Computed values

When the second transition state in the aqueous cleavage of the Si-Si bond of SiH(SiH3)(OH)-SiH3 (a cluster model of silicon) by HF (3 further explicit waters, etchant at 1 mol/L, associative path; at this point: Si-Si breaks and 2 H transfers) is calculated with B3LYP-D4/C-PCM, the Si–Si_LG distance (LG: leaving group) is 3.514 angstrom and the magnitude of the imaginary wavenumber is 84 cm-1.
When the gas-phase addition pathway from MoO2I2 + Si2H6 to Mo(SiH3O)2I2 is calculated with ωB97X-D3(BJ), the d(Si–Si) of the cleaved bond in the product is 5.50 angstrom, the product Mayer bond order (MBO) for the broken Si–Si bond is 0.00, the d(Si–O) of the new bond in the product is 1.67 angstrom, the MBO(Si–O) for the new bond in the product is 0.99, the partial charge on the product's molybdenum atom (Hirshfeld scheme) is 0.67 e and the Hirshfeld charge q(Si) at the product's reaction site is 0.38 e.
We ran B3LYP-D4/C-PCM on the intermediate in the aqueous cleavage of the Si-Si bond of SiH3-SiH3 (a cluster model of silicon) by water (helped by F⁻) (3 further explicit waters, etchant at 1 mol/L, direct path with no adduct; at this point: with the bond broken and a new group on the center) and found that its Si–Si_LG distance (LG: leaving group) is 4.212 angstrom, its interatomic distance between Si and O in the new bond is 1.657 angstrom and its angle of the new bond relative to the bond to the leaving group is 44 degrees.
We ran B3LYP-D4/C-PCM on the third transition state in the aqueous cleavage of the Si-Si bond of SiF-Si across the dimer of a nine-atom cage cut from Si(100) and capped with H (a cluster model of silicon) by HF2⁻ (3 further explicit waters, etchant at 1 mol/L, associative path; at this point: Si-O forms and 2 H transfers) and found that its Si–Si_LG distance (LG: leaving group) is 4.685 angstrom, its magnitude of the imaginary wavenumber is 945 cm-1, its r(Si–O, forming) is 2.769 angstrom and its forming bond–leaving group bond angle is 39 degrees.
We ran B3LYP-D4/C-PCM on the second transition state in the aqueous oxidation of the Si-Si bond of Si(SiH3)2(OH)-SiH3 (a cluster model of silicon) by HO2⁻ (no further explicit waters, etchant at 1 mol/L, multistep oxidation; at this point: Si-O forms, Si-Si breaks, O-O breaks and H transfer) and found that its Si–Si_LG distance (LG: leaving group) is 2.466 angstrom and its magnitude of the imaginary wavenumber is 36 cm-1.
When the third transition state in the aqueous cleavage of the Si-Si bond of SiF-Si across the dimer of a nine-atom cage cut from Si(100) and capped with H (a cluster model of silicon) by HF (3 further explicit waters, etchant at 1 mol/L, associative path; at this point: H transfer) is calculated with B3LYP-D4/C-PCM, the Si–Si_LG distance (LG: leaving group) is 4.434 angstrom and the magnitude of the imaginary wavenumber is 722 cm-1.
When the first intermediate in the aqueous cleavage of the Si-Si bond of Si(GeH3)2(OH)-SiH3 (a cluster model of SiGe) by OH⁻ (3 further explicit waters, etchant at 1 mol/L, associative path; at this point: adduct) is calculated with B3LYP-D4/C-PCM, the Si–Si_LG distance (LG: leaving group) is 2.348 angstrom.
When the first intermediate in the aqueous cleavage of the Si-Si bond of SiH(OSiH3)(SiH3)-SiH3 (a cluster model of silicon's native oxide) by water (3 further explicit waters, in pure water, associative path; at this point: adduct) is calculated with B3LYP-D4/C-PCM, the Si–Si_LG distance (LG: leaving group) is 2.348 angstrom.
When the second transition state in the aqueous cleavage of the Si-Si bond of SiH2(OH)-SiH3 (a cluster model of silicon) by water (3 further explicit waters, in pure water, direct path with no adduct; at this point: 2 H transfers) is calculated with B3LYP-D4/C-PCM, the Si–Si_LG distance (LG: leaving group) is 4.149 angstrom and the magnitude of the imaginary wavenumber is 362 cm-1.
When the second transition state in the aqueous cleavage of the Si-Si bond of Si(OH)3-SiH3 (a cluster model of silicon) by HF2⁻ (6 further explicit waters, etchant at 1 mol/L, associative path; at this point: Si-Si breaks and 2 H transfers) is calculated with B3LYP-D4/C-PCM, the Si–Si_LG distance (LG: leaving group) is 3.216 angstrom and the magnitude of the imaginary wavenumber is 143 cm-1.
We ran B3LYP-D4/C-PCM on the second intermediate in the aqueous cleavage of the Si-Si bond of Si(OH)3-SiH2OH (a cluster model of silicon) by water (3 further explicit waters, in pure water, associative path; at this point: adduct) and found that its Si–Si_LG distance (LG: leaving group) is 2.346 angstrom.
When the second transition state in the aqueous cleavage of the Si-Si bond of SiH2(OH)-SiH2PH2 (a cluster model of phosphorus-doped silicon) by OH⁻ (3 further explicit waters, etchant at 1 mol/L, associative path; at this point: Si-Si breaks) is calculated with B3LYP-D4/C-PCM, the Si–Si_LG distance (LG: leaving group) is 2.727 angstrom and the magnitude of the imaginary wavenumber is 104 cm-1.